{"formula": "decomposition of SiCl₃OC(CH₃)(CHC(CH₃)(O))* into SiCl₂OC(CH₃)(CHC(CH₃)(O))* and Cl* on the Ni/Si termination of NiSi(010) (b < a < c axis convention)", "xc": "harmonic transition-state theory on r2SCAN+rVV10//rev-vdW-DF2", "remark": "the same calculation in rev-vdW-DF2 missed its lab check on barriers; a lower, chelated state may have been missed", "log10 of the forward rate constant in s⁻¹ (200 °C)": 4.6, "log10 of the forward rate constant in s⁻¹ (300 °C)": 6.0, "log10 of the forward rate constant in s⁻¹ (400 °C)": 7.1}
{"formula": "bare Au(111)", "case": "band of the antisymmetric N-C stretch of CH3 bonded to N (mixed with the rock of CH3 bonded to N; one mode per cell) at the reacting site after the step SiMe3(NMe2) → SiMe3* + NMe2*, 1.2 nm² cell", "xc": "r2SCAN+rVV10", "remark": "such values missed their lab check in r2SCAN+rVV10; the real surface's full reconstruction is left out; the product may have lower forms", "harmonic wavenumber [cm-1]": 1146, "harmonic wavenumber with D in place of H [cm-1]": 1132}
{"formula": "zinc-blende cadmium telluride", "sg": "F-43m, cubic", "case": "ruthenium dopant on a cadmium site, spin-polarized, total moment 3 μB at charge state +1 and 4 μB at charge state 0, not the lowest-energy structure but a metastable one at charge state +1", "xc": "DFT-HSE06", "remark": "a lower electronic state was found; such values missed their lab check", "effective phonon energy (charge +1, along the +1/0 configuration coordinate) [meV]": 7, "relaxation energy (charge 0, from the geometry of charge +1) [eV]": 0.30, "Huang Rhys factor (charge 0, from the geometry of charge +1)": 35, "effective phonon energy (charge 0, along the +1/0 configuration coordinate) [meV]": 8, "emission width at 0 K (electron capture at charge +1) [eV]": 0.13}
{"formula": "ZnTe (zinc telluride)", "sg": "F-43m, cubic", "case": "palladium dopant on a zinc site", "xc": "DD-RSH-CAM", "remark": "spin-orbit coupling matters here, and is left out; less sure for a partly filled d or f shell", "transition level above valence band (+1/0) [eV]": 0.16, "transition level below conduction band (+1/0) [eV]": 2.65, "transition level above valence band (0/-1) [eV]": 0.92, "transition level below conduction band (0/-1) [eV]": 1.89, "transition level above valence band (-1/-2) [eV]": 1.92, "transition level below conduction band (-1/-2) [eV]": 0.89}
{"formula": "bixbyite indium oxide", "sg": "Ia-3, cubic", "case": "zinc–aluminum defect pair (Zn_In–Al_In), charge 0, spin 1/2, on the In site with 6 O at a mean 2.18 Å and the In site with 6 O at a mean 2.19 Å, about C1 symmetry, nucleus: Zn with 4 O at 2.01 to 2.14 Å, part of the defect, 2.65 Å from the atom with the most spin", "xc": "r2SCAN on HSE06 geometries", "remark": "a lower, rearranged state exists", "quadrupole coupling eQVzz/h of ⁶⁷Zn [MHz]": -20.0, "net spin on the atom (in its Voronoi cell) [electrons]": 0.006}
{"formula": "V_O near the a-La₂O₃/a-SiO₂ interface", "case": "interface 1, depth 3.3 Å into a-SiO₂, 2 silicon neighbors", "xc": "TASK", "remark": "one site in one model; not converged with the cell's size; the same calculation in HSE06 missed its lab check", "transition level above valence band of amorphous La2O3 (0/-2) [eV]": 3.36}
{"formula": "monoclinic HfO2", "sg": "P21/c", "case": "In on Hf's site next to interstitial H, charge +1, spin 1/2, about C1 symmetry, nucleus: H with 1 O at 0.97 Å and 1 Hf at 2.40 Å, part of the defect, 2.88 Å from the atom with the most spin", "xc": "DD-PBE0 on HSE06 geometries", "isotropic ¹H hyperfine coupling a [MHz]": -0.42, "axial ¹H hyperfine coupling b (A∥ = a + 2b) [MHz]": 2.21, "net spin on the atom (in its Voronoi cell) [electrons]": -0.001}
{"formula": "hydroxylated anatase TiO2(001), with 4.7 terminal OH per nm²", "case": "C atom (in C4H10AlO; bonded to 3 H and Al) of the adsorbed product of the step O-H* + AlMe2(OiPr) → O-AlMe(OiPr)* + CH4, coverage 0.78 per nm²", "xc": "r2SCAN on r2SCAN+rVV10 geometries", "remark": "the real surface's full reconstruction is left out; the product may have lower forms", "Bader charge of C (ground state) [e]": -0.67, "Bader charge of C (with the core hole, counting its charge) [e]": -1.36, "adsorbate's gain of Bader electrons with the core hole (which overstates the charge transfer)": 0.11}
{"formula": "reaction AlCpCl* → Al(Cp)* + Cl* on Al/Cu-terminated η2-CuAl(001) (axes b < c < a)", "xc": "harmonic transition-state theory on RPBE//rev-vdW-DF2", "log10 of the forward rate constant in s⁻¹ (200 °C)": 10.4, "log10 of the forward rate constant in s⁻¹ (300 °C)": 10.8, "log10 of the forward rate constant in s⁻¹ (400 °C)": 11.0, "log10 of the backward rate constant in s⁻¹ (300 °C, per site at unit coverages)": 9.2}
{"formula": "5-coordinated surface site of ScF₃ (100)", "case": "ligand transfer F* + Zn(CH3)2 → CH3* + ZnF(CH3), which hands CH3 to a top Sc atom (originally bonded to 5 F), 1.62 nm² supercell", "xc": "r2SCAN+rVV10", "remark": "this method missed its lab check on barriers; no saddle was found; the product has a lower form", "activation barrier (from the adsorbed state) [eV]": 3.43, "overall barrier (largest rise from any state to a later one, desorption included) [eV]": 3.43}
{"formula": "gaseous Co(CO)(NO)(PH3)", "case": "name: carbonyl(nitrosyl)(phosphine)cobalt", "xc": "binary-encounter-Bethe (BEB) theory on G0W0 levels//ωB97X-D3(BJ)", "remark": "not checked against measurements; spin-contaminated", "peak total electron-impact ionization cross section [Å²]": 15.4, "electron energy at the peak of the ionization cross section [eV]": 89}
{"formula": "hafnon (hafnium silicate)", "case": "titanium–lanthanum defect pair (Ti_Hf–La_Hf), charge +1, spin 1, about C1 symmetry, nucleus: Ti with 7 O at 1.91 to 2.10 Å, part of the defect, 3.03 Å from the atom with the most spin", "xc": "DFT-HSE06", "remark": "transition-metal guests' couplings missed their lab check", "principal ⁴⁷Ti hyperfine value (smallest in size) [MHz]": 0.12, "principal ⁴⁷Ti hyperfine value (middle in size) [MHz]": 0.14, "principal ⁴⁷Ti hyperfine value (largest in size) [MHz]": 0.19, "core-polarization part of the isotropic ⁴⁷Ti hyperfine coupling [MHz]": -0.12}